Task: estimate the r2SCAN meta-GGA result for Ni₂Rh₃Pt in C2/m, No. 12.
Answer: site moments (Pt) 0.36 μB

Q: What does r2SCAN+U give for PbUCl6 in P-31c?
A: The site moments (U) is 1.89 μB.

Q: What does r2SCAN+U give for NaTiP₂O₇ in P2₁/c, No. 14?
A: The site moments (Ti) is 0.73 μB.

Task: estimate the r2SCAN+rVV10 result for CsCeVS₄ in P2₁/m, No. 11.
Answer: site moments (Ce) 0.98 μB and site moments (V) 0.85 μB

Task: estimate the r2SCAN+U result for CaY₂VO₆ in P1, No. 1.
Answer: site moments (V) 0.78 μB

Q: What does r2SCAN meta-GGA give for VPt5P in P4/mmm?
A: The site moments (V) is 1.90 μB.

Task: estimate the r2SCAN meta-GGA result for BaSrMnCu2As2O2 in I4mm.
Answer: site moments (Mn) 3.64 μB, site moments (Cu) -0.06 μB and site moments (O) 0.04 μB

Task: estimate the r2SCAN+U result for CuMnWO6 in P42nm.
Answer: site moments (Cu) -0.74 μB, site moments (Mn) 2.71 μB and site moments (W) 0.07 μB

Task: estimate the r2SCAN+U+rVV10 result for RbCoFe₂Br₈ in P1, No. 1.
Answer: site moments (Co) -2.62 μB

Q: What does r2SCAN+U give for TlScPuBr₆ in P-31c, No. 163?
A: The site moments (Sc) is 0.17 μB and the site moments (Pu) is 5.42 μB.

Task: estimate the r2SCAN meta-GGA result for Co₂Ge in Pnma, No. 62.
Answer: site moments (Ge) -0.04 μB

Task: estimate the r2SCAN+U result for Rb₃CeV₂O₈ in P-3m1, No. 164.
Answer: site moments (Ce) 0.94 μB

Q: What does r2SCAN+U give for Ba₃Sc₂NpO₉ in P-3m1, No. 164?
A: The site moments (Np) is 1.04 μB.

Task: estimate the r2SCAN+U result for Ba3Ni2NpO9 in P-3m1.
Answer: site moments (Ni) 1.36 μB and site moments (Np) 1.05 μB

Q: What does r2SCAN meta-GGA give for Mn2AuS4 in Fd-3m?
A: The site moments (Mn) is 3.59 μB, the site moments (Au) is -0.11 μB and the site moments (S) is -0.12 μB.

Q: What does r2SCAN meta-GGA give for FePdPtZn in I-4m2, No. 119?
A: The site moments (Fe) is 3.42 μB, the site moments (Pd) is 0.24 μB and the site moments (Pt) is 0.30 μB.

Q: What does r2SCAN+U give for Rb₂NaUCl₈ in P2/m, No. 10?
A: The site moments (U) is 1.11 μB.

Task: estimate the r2SCAN+rVV10 result for Na5EuTaAs4 in Cc.
Answer: site moments (Eu) 6.81 μB and site moments (Ta) 0.04 μB

Task: estimate the r2SCAN meta-GGA result for BaCu₂Ge₃O₉·H₂O in Cmcm, No. 63.
Answer: site moments (Cu) 0.68 μB

Task: estimate the r2SCAN meta-GGA result for PuO₂(SO₄) in P2₁/c, No. 14.
Answer: site moments (Pu) 1.62 μB

Task: estimate the r2SCAN meta-GGA result for Ti2CrCoIr2Ga2 in P-4m2.
Answer: site moments (Ti) -0.11 μB, site moments (Cr) 2.70 μB and site moments (Co) -1.60 μB

Q: What does r2SCAN meta-GGA give for VCrFe6 in Pm-3?
A: The site moments (V) is -1.59 μB, the site moments (Cr) is -2.55 μB and the site moments (Fe) is 2.69 μB.

Q: What does r2SCAN+U give for Cs2RbUF8 in I-4m2?
A: The site moments (U) is 0.87 μB.

Q: What does r2SCAN+rVV10 give for KPa₂S₅ in Immm, No. 71?
A: The site moments (Pa) is 0.44 μB.